Simulation summary

DFT-r2SCAN predicts that a neutral missing Te atom in Te4 Zr5 [No. 87] (Te-rich) has a formation energy before relaxation of 4.21 eV and a net magnetic moment change Δμ of 0.0 μB.